Crystal & Symmetry & System & Theory & E(ε) − E(0) [meV atom⁻¹] & Average in-plane stress (tensile positive) [GPa] \\
\hline
BeZnSeTe & P3m1 & -1.5% biaxial strain parallel to (0001), zero out-of-plane strain & PET-OMat-S+D3(BJ) (machine-learned potential) & 5.005 & -2.460 \\